First-principles data

orthorhombic Ca4MgTe4S (space group Immm); GGA-PBEsol (remark: doubtful: the cell and its end members may not have kept one structure); energy of mixing from Ca4MgS5 and Ca4MgTe5 in the Immm structure: 32.82 meV/atom
Ca4MgTeS4 (space group Immm); GGA-PBEsol (remark: doubtful: the cell and its end members may not have kept one structure); energy of mixing from Ca4MgS5 and Ca4MgTe5 in the Immm structure: 43.36 meV/atom